When HgAsOSe (C2) is calculated with LDA, the heat of formation is -0.6 eV/atom. When Li2AcInSe3S (Cm) is calculated with SCAN0, the theoretical energy gap is 3.9 eV.